Calculated properties

| Compound | System | Theory | Remark | Free-surface segregation energy from a substitutional site in bulk Ru (negative if bound) (solute left where the cleavage finds it) [eV] |
|---|---|---|---|---|
| Cu at the (11-23)[1-100] symmetric tilt grain boundary of hcp Ru | one solute atom per 0.83 nm² | DFT-r2SCAN | not checked against measurements; the host has moments that may be an artifact | -1.48 |